DFT results

At the Boltzmann equation in PET-MAD, on a structure that the potential relaxed and DFT didn't, with Cd's mass set to 65.4 level, Ca₄CdO₅ in I4/m (temperature: 300, mass of: Cd, mass: 65.4) shows a share of the lattice thermal conductivity that is tunnelling between modes at 300 K by the Boltzmann equation in a learned potential, with one element's mass changed of 6.46 %, a share of the heat-carrying phonons' scattering that is by four-phonon collisions at 300 K by the Boltzmann equation in a learned potential, with one element's mass changed of 7.8 %, a free path beyond which half of the heat is carried at 300 K by the Boltzmann equation in a learned potential, with one element's mass changed of 41.4 nm, a lattice thermal conductivity along a at 300 K by the Boltzmann equation in a learned potential, with one element's mass changed of 8.94 W/(m K), a lattice thermal conductivity along b at 300 K by the Boltzmann equation in a learned potential, with one element's mass changed of 8.94 W/(m K) and a lattice thermal conductivity along c at 300 K by the Boltzmann equation in a learned potential, with one element's mass changed of 9.60 W/(m K).

According to Boltzmann equation in PET-MAD, on a structure that the potential relaxed and DFT didn't, with Mg's mass set to 50.9, MgSc₂O₄ in Fdd2 (temperature: 300, mass of: Mg, mass: 50.9) has a share of the lattice thermal conductivity that is tunnelling between modes at 300 K by the Boltzmann equation in a learned potential, with one element's mass changed of 9.99 %, a share of the heat-carrying phonons' scattering that is by four-phonon collisions at 300 K by the Boltzmann equation in a learned potential, with one element's mass changed of 3.5 %, a free path beyond which half of the heat is carried at 300 K by the Boltzmann equation in a learned potential, with one element's mass changed of 14.7 nm, a lattice thermal conductivity along a at 300 K by the Boltzmann equation in a learned potential, with one element's mass changed of 4.54 W/(m K), a lattice thermal conductivity along b at 300 K by the Boltzmann equation in a learned potential, with one element's mass changed of 6.33 W/(m K) and a lattice thermal conductivity along c at 300 K by the Boltzmann equation in a learned potential, with one element's mass changed of 8.83 W/(m K).

At the Boltzmann equation in PET-MAD, on a structure that the potential relaxed and DFT didn't, with Sc's mass set to 91.2 level, NaScSi₂O₆ in C2/c (temperature: 300, mass of: Sc, mass: 91.2) shows a share of the lattice thermal conductivity that is tunnelling between modes at 300 K by the Boltzmann equation in a learned potential, with one element's mass changed of 9.51 %, a share of the heat-carrying phonons' scattering that is by four-phonon collisions at 300 K by the Boltzmann equation in a learned potential, with one element's mass changed of 6.7 %, a free path beyond which half of the heat is carried at 300 K by the Boltzmann equation in a learned potential, with one element's mass changed of 19.5 nm, a lattice thermal conductivity along a at 300 K by the Boltzmann equation in a learned potential, with one element's mass changed of 4.11 W/(m K), a lattice thermal conductivity along b at 300 K by the Boltzmann equation in a learned potential, with one element's mass changed of 4.20 W/(m K) and a lattice thermal conductivity along c at 300 K by the Boltzmann equation in a learned potential, with one element's mass changed of 6.88 W/(m K).

At the Boltzmann equation in PET-OMat, on a structure that the potential relaxed and DFT didn't, with Zn's mass set to 9 level, CsTbZnSe₃ in Cmcm (temperature: 300, mass of: Zn, mass: 9.0) shows a share of the lattice thermal conductivity that is tunnelling between modes at 300 K by the Boltzmann equation in a learned potential, with one element's mass changed of 6.64 %, a share of the heat-carrying phonons' scattering that is by four-phonon collisions at 300 K by the Boltzmann equation in a learned potential, with one element's mass changed of 17.1 %, a free path beyond which half of the heat is carried at 300 K by the Boltzmann equation in a learned potential, with one element's mass changed of 7.8 nm, a lattice thermal conductivity along a at 300 K by the Boltzmann equation in a learned potential, with one element's mass changed of 1.67 W/(m K), a lattice thermal conductivity along b at 300 K by the Boltzmann equation in a learned potential, with one element's mass changed of 0.38 W/(m K) and a lattice thermal conductivity along c at 300 K by the Boltzmann equation in a learned potential, with one element's mass changed of 0.97 W/(m K).